Cs2MgSnTe4 (space group I-42m, tetragonal)
functional: r2SCAN meta-GGA
lattice constant a: 9.282 Å
lattice constant c: 7.491 Å

Ti2W2CN (space group I-4m2, tetragonal)
functional: DFT (PBEsol)
elastic constant C33: 267.7 GPa
elastic constant C44: 98.76 GPa
Poisson's ratio (Hill average): 0.316
longitudinal speed of sound in a polycrystal: 5.756 km/s
transverse speed of sound in a polycrystal: 2.988 km/s
elastic Debye temperature: 431.9 K